* Pm-3m CsPbCl3(100)/Fm-3m NaCl(100) heterointerface: r2SCAN+rVV10 with HSE06 band edges hole barrier from CsPbCl3 into NaCl 2.72 eV, electron barrier from NaCl into CsPbCl3 -2.41 eV
* R-3m NaErS2(10-14) on a P63/mmc MoSe2(0001) substrate: r2SCAN+rVV10 work of separation W_sep 0.332 J/m², smallest cross-interface atomic separation 3.51 angstrom, interface dipole -0.0682 eV
* R-3m Bi(0001) on a Fd-3m MgAl2O4(111) substrate: r2SCAN+rVV10 (remark: this method failed a lab check: work of separation) work of separation W_sep 1.31 J/m²
* Pmc21 AlInN2(010) [wurtzite (10-10)] on a Cmc21 Si2N2O(110) substrate: r2SCAN+rVV10 work of separation W_sep 2.08 J/m², smallest cross-interface atomic separation 1.78 angstrom, interface dipole -0.773 eV
* Cmcm Nb2B3(010) contact on P21 Te2O5(001): r2SCAN+rVV10 with HSE06 band edges (remark: this method failed a lab check: a barrier's change between two metals on one substrate) electron Schottky barrier 1.45 eV, hole Schottky barrier 1.89 eV
* Fm-3m Pd(100) on Fm-3m CaS(100): r2SCAN+rVV10 smallest cross-interface atomic separation 2.45 angstrom, interface dipole 1.76 eV
* Fm-3m CoSi2(110) on R-3c Ba3W2O9(01-12): r2SCAN+rVV10 (remark: this method failed a lab check: work of separation) work of separation W_sep 0.764 J/m²
* P63/mmc Tb(0001) on a R-3m Bi2Se3(0001) substrate: r2SCAN+rVV10 (remark: this method failed a lab check: work of separation) work of separation W_sep 2.25 J/m²
* 1L-CH/1L-SnSe2: r2SCAN+rVV10 with HSE06 band edges (remark: unreliable, as it has next to no gap; this method failed a lab check: barrier for holes) hole barrier from SnSe2 into CH -0.624 eV
* Im-3m W(110) on an I4mm Pb2ZrTiO6(110) [perovskite (100)] substrate: r2SCAN+rVV10 smallest cross-interface atomic separation 2.00 angstrom, interface dipole 1.64 eV
* R-3m RbLaSe2(0001)/R-3 SbI3(0001) heterointerface: r2SCAN+rVV10 with HSE06 band edges hole barrier from RbLaSe2 into SbI3 2.08 eV, electron barrier from SbI3 into RbLaSe2 2.77 eV
* Pna21 CdP2(100) on F-43m BP(110): r2SCAN+rVV10 work of separation W_sep 0.978 J/m², smallest cross-interface atomic separation 2.00 angstrom, interface dipole -1.00 eV